{"formula": "SnPb3Ge8", "sg": "Cm", "xc": "PBEsol", "formation energy [eV atom⁻¹]": 0.2}
{"formula": "AgHg2BS4", "sg": "Pmn2_1", "xc": "BEEF-vdW", "formation energy [eV atom⁻¹]": -0.2}
{"formula": "Pb4SSe2Te", "sg": "P-4m2", "xc": "PBEsol", "formation energy [eV atom⁻¹]": -0.2}
{"formula": "Pb2Zn2S3Se", "sg": "R3m", "xc": "PBEsol", "formation energy [eV atom⁻¹]": -0.5}
{"formula": "L12 AuCu3", "xc": "r2SCAN", "formation energy [eV atom⁻¹]": 0.0, "observed": "formation enthalpy -26.8 kJ/mol (L12)"}
{"formula": "Cd3Al3Sb3SO2", "sg": "Cm", "xc": "PBEsol+D3(BJ)", "remark": "doubtful: it includes the strain energy of another functional's geometry", "formation energy [eV atom⁻¹]": -0.5}
{"formula": "AgNiP", "sg": "F-43m", "xc": "WC", "formation energy [eV atom⁻¹]": 0.1}
{"formula": "Sn3Se4Te2", "sg": "P-3m1", "xc": "r2SCAN+rVV10", "remark": "doubtful: it includes the strain energy of another functional's geometry", "formation energy [eV atom⁻¹]": -0.3}
{"formula": "Lu2Sc2InN5", "sg": "R3m", "xc": "PBEsol", "formation energy [eV atom⁻¹]": -1.5}
{"formula": "FeAu2Cu", "sg": "P4/mmm", "xc": "LDA", "remark": "doubtful: it includes the strain energy of another functional's geometry", "formation energy [eV atom⁻¹]": 0.1}
{"formula": "W3RuN4", "sg": "P-3m1", "xc": "PBEsol", "formation energy [eV atom⁻¹]": -0.2}
{"formula": "Ag2CuVTe4", "sg": "P-42m", "xc": "HSE06", "formation energy [eV atom⁻¹]": -0.3}
{"formula": "CrVO4-type indium phosphate", "sg": "Cmcm", "xc": "optB86b-vdW", "remark": "doubtful: it relaxed to a cell whose proportions differ from the given one's by over 8%", "formation energy [eV atom⁻¹]": -2.1}
{"formula": "Ni2In2Sb", "sg": "P-3m1", "xc": "PBEsol", "formation energy [eV atom⁻¹]": -0.1}
{"formula": "Sc2MnIr2Sn", "sg": "P-3m1", "xc": "r2SCAN", "formation energy [eV atom⁻¹]": -0.7}
{"formula": "TaNb3Ga2B2", "sg": "Cm", "xc": "PET-OMat-S (machine-learned potential)", "formation energy [eV atom⁻¹]": -0.4}
{"formula": "TiRuNiAl", "sg": "F-43m", "xc": "HSE06", "formation energy [eV atom⁻¹]": -0.8}
{"formula": "W2CuNi", "sg": "P4/mmm", "xc": "PBEsol", "formation energy [eV atom⁻¹]": 0.2}
{"formula": "InAl4P4Sb", "sg": "R3m", "xc": "rev-vdW-DF2", "remark": "doubtful: it includes the strain energy of another functional's geometry", "formation energy [eV atom⁻¹]": -0.4}
{"formula": "AuAg5", "sg": "P4/mmm", "xc": "LDA", "remark": "doubtful: it includes the strain energy of another functional's geometry", "formation energy [eV atom⁻¹]": 0.0}
{"formula": "B11 TiAu", "xc": "r2SCAN", "formation energy [eV atom⁻¹]": -0.5}
{"formula": "ZrPt2S2Se4", "sg": "C2/m", "xc": "rev-vdW-DF2", "remark": "doubtful: it includes the strain energy of another functional's geometry", "formation energy [eV atom⁻¹]": -0.7}
{"formula": "Ag3ScIn2Se6", "sg": "C2/m", "xc": "PBEsol", "formation energy [eV atom⁻¹]": -0.5}
{"formula": "Po3TeSe8", "sg": "P2/m", "xc": "r2SCAN+D3(BJ)", "formation energy [eV atom⁻¹]": -0.1}